According to r²SCAN+rVV10, V_O near the m-HfO2(001)/a-SiO2 interface (2.2 Å into the amorphous SiO2 from interface 1, total charge 0, reaction: among the atoms of Si-Si + HCl, a step that breaks Si-Si and Cl-H and forms Hf-Cl, Hf-O, Si-Cl, Si-O and Si-H) (remark: one path at one site in one model; a more direct path may be much lower; HSE06 and r2SCAN have different tops; r2SCAN's zero-point terms may not suit the hybrids; not checked against measurements) has an ETS relative to neutral site + HCl(g) of 0.81 eV.